{"compound": "MnRh16Pt7", "space_group": "Cm", "system": "(100) surface", "method": "r²SCAN", "surface energy [J/m2]": 2.5}
{"compound": "Nb3Mo7", "space_group": "C2/m", "system": "(010) surface", "method": "r²SCAN+rVV10", "surface energy [J/m2]": 3.2}
{"compound": "AlFe3Sc2 (21-30) surface", "space_group": "No. 194", "method": "r²SCAN", "surface energy [J/m2]": 2.0}
{"compound": "Ga5CoZr (112) surface", "space_group": "No. 123", "system": "spin-unpolarized", "method": "PBEsol", "surface energy [J/m2]": 1.2}
{"compound": "V3C", "space_group": "Cmcm", "system": "(041) surface", "method": "r²SCAN", "surface energy [J/m2]": 2.9}
{"compound": "Bi2Ti (312) surface", "space_group": "No. 140", "method": "r²SCAN", "surface energy [J/m2]": 0.7}
{"compound": "Hf3C2O", "space_group": "C2/m", "system": "(20-3) surface", "method": "r²SCAN+rVV10", "surface energy [J/m2]": 2.3}
{"compound": "Nb2TiB4 (001) surface", "space_group": "No. 71", "method": "r²SCAN", "surface energy [J/m2]": 3.5}